{"formula": "CrSnO2", "sg": "P63/mmc", "case": "at 600 K", "xc": "r2SCAN+U", "remark": "metallic, and in good metals electrons carry most of the heat; the lattice part leaves out scattering by electrons, so may be too high", "κ_L along a [W/(m·K)]": 14, "κ_lat (b axis) [W/(m·K)]": 14, "lattice thermal conductivity along [001] [W/(m·K)]": 6.1}
{"formula": "inverse perovskite Ca3SnO", "case": "free carriers (electrons)", "xc": "r2SCAN with spin–orbit coupling", "remark": "The undoped crystal's own electrons and holes change the coefficient by 10 μV/K or more up to 10¹⁸ per cm³ at 300 K, up to 10¹⁹ at 600 K and up to 10²⁰ at 900 K, and the second set's often at heavier doping and lower temperature too. Those values hang on the gap, and on giving electrons and holes the same relaxation time. r2SCAN usually makes a gap too narrow. HSE06 gives these bands a gap of 0.23 eV", "thermoelectric power at 300 K and a carrier density of 1e+18 cm⁻³ [μV/K]": -110, "thermoelectric power at 300 K and a carrier density of 1e+19 cm⁻³ [μV/K]": -117, "thermoelectric power at 300 K and a carrier density of 1e+20 cm⁻³ [μV/K]": -50}
{"formula": "podlesnoite (BaCa2(CO3)2F2)", "case": "free carriers (electrons)", "xc": "HSE06 with spin–orbit coupling", "thermoelectric power at 600 K and a carrier density of 1e+18 cm⁻³ [μV/K]": -679, "thermoelectric power at 600 K and a carrier density of 1e+19 cm⁻³ [μV/K]": -481, "thermoelectric power at 600 K and a carrier density of 1e+20 cm⁻³ [μV/K]": -285, "thermoelectric power at 600 K and a carrier density of 1e+21 cm⁻³ [μV/K]": -104}
{"formula": "triclinic CuNi9O10", "sg": "#2", "case": "evaluated at temperature T = 300 K", "xc": "r2SCAN+U", "third-order force as a percentage of the second-order force for classical thermal displacements": 18, "4ph percentage of the scattering rate of heat-carrying modes": 9}